r²SCAN+rVV10 predicts that the reaction HfCl4 → HfCl3* + Cl* at a full inhibitor layer of butanethiol (bound by BuSH → C4H9S* + ½ H2; 5.6 per nm²), less one molecule per cell, on clean copper (110) surface (lateral cell area: 1.08 nm²) (remark: the inhibitors move aside, over an unknown barrier) has a partial charge of the reacting Hf atom at the transition state from Bader analysis of 2.15 e and a partial charge of the reacting Cl atom at the transition state from Bader analysis of -0.64 e.

r²SCAN+rVV10 predicts that the reaction C7H8N* + H* → toluidine at a full inhibitor layer of p-toluidine (bound by toluidine + OH* → C7H8N* + H2O; 4.2 per nm²) on a-HfO₂ (6.7 OH/nm²) (lateral cell area: 1.19 nm²) (remark: one patch of a glass that a learned potential made) has a partial charge of the reacting Hf atom at the transition state from Bader analysis of 2.64 e, a partial charge of the reacting O atom at the transition state from Bader analysis of -1.30 e, a partial charge of the reacting H atom at the transition state from Bader analysis of 0.57 e and a partial charge of the reacting N atom at the transition state from Bader analysis of -1.31 e.